Calculated properties

Formula; Space group; System; Method; Longitudinal modulus M passed to AMSET [GPa]
BiIn2GaS6; P21/m; -; strained cells' stresses (r2SCAN+rVV10); 75
RbCaAs; P63/mmc; temperature: 900, bands: hse06, carriers: holes, doping: 19; strained cells' stresses (r2SCAN+rVV10); 65
HfGeTe4; Cmc21; -; strained cells' stresses (r2SCAN+rVV10); 57
In5P3S3; Cm; temperature: 900, bands: hse06, carriers: electrons, doping: 19; strained cells' stresses (r2SCAN); 72